DFT results

crystal & case & theory & remark & result \\
\hline
N3≡Si• dangling bond near the Si3N4/Al0.25Ga0.75N polar-face interfaces & 5.1 Å into the amorphous Si3N4 from interface 2, the N face, (000-1), of Al0.25Ga0.75N against Si3N4, total charge +1, reaction: Si-H + H on an anion → bare Si + H2 & r²SCAN + transition-state theory with a kT/h prefactor & one path at one site in one model; the H2 is bound to the site; the reactants have a lower arrangement; not checked against measurements & log10 of the ZPE-corrected forward rate constant in s⁻¹ at 125 °C -8.1; log10 of the ZPE-corrected forward rate constant in s⁻¹ at 400 °C 0.7 \\
Ru(0001) (clean surface) & tricarbonyl(2,3-dimethylbutadiene)ruthenium adsorbed on a full inhibitor layer of trimethoxy(propyl)silane (bound by Si(nPr)(OMe)3 → SiC6H15O3* + ½ H2; 1.9 per nm²), 1.57 nm² periodic slab model & r²SCAN+rVV10 & - & shortest distance from the molecule's O to an inhibitor's H 2.42 Å; z-position of the precursor Ru relative to the top heavy atom of the undisturbed layer 1.6 Å; adsorbate net charge from Bader analysis -0.02 e \\